First-principles data

crystal, space group, case, method, 50% thermal conductivity accumulation frequency [cm-1], 90% thermal conductivity accumulation frequency [cm-1]
MgTaMoO6, P42nm, at 300 K, r2SCAN+U, 77, 250
Ga5P3Se2S, Pmm2, at 300 K, r2SCAN meta-GGA, 56, 105
hexagonal ZnIn2S4, P-3m1, at 300 K, r2SCAN+rVV10, 50, 84
Zn2Ge2AsP3, C2, at 600 K, r2SCAN meta-GGA, 49, 106
ZnIr2Se4, Fd-3m, at 300 K, r2SCAN meta-GGA, 46, 89
M-DyTaO4, -, at 600 K, r2SCAN meta-GGA, 71, 381
SrCa3F8, Pm-3m, at 600 K, r2SCAN meta-GGA, 86, 252
Ca2RuO4, Pbca, at 300 K, r2SCAN meta-GGA, 72, 214
Dy4B6O15, C2/c, at 600 K, r2SCAN meta-GGA, 66, 580
La3Sc5O12, Ia-3d, at 300 K, r2SCAN meta-GGA, 45, 118
Sc2Zr3Fe2, C2/m, at 600 K, r2SCAN meta-GGA, 71, 158
grossite (CaAl4O7), -, at 300 K, r2SCAN meta-GGA, 80, 331